DFT results

Crystal	Symmetry	Case	Functional	Remark	Highest occupied electronic state referenced to the bulk valence band edge (bulk E_g = 1.81 eV) [eV]	E_LUMO − E_VBM(bulk) (bulk E_g = 1.81 eV) [eV]
aluminum arsenide	F-43m	perfect dislocation of pure screw character, Burgers vector 1/2⟨110⟩, line along ⟨110⟩, core structure: shuffle set, in the middle of a six-membered ring, dipole array with cores 20 Å apart	r2SCAN	the same calculation in HSE06 missed its lab check	0.25	1.66